* RuIrO4 (space group Cmmm): r2SCAN energy of formation -1.09 eV/atom
* S4 Sn1 Zr1, two-dimensional (2D) nanosheet: PBEsol electron affinity 6.33 eV